DFT results

Q: What does PBEsol give for ScHfCu4 (P4/mmm)?
A: The volume is 15 Å3/atom.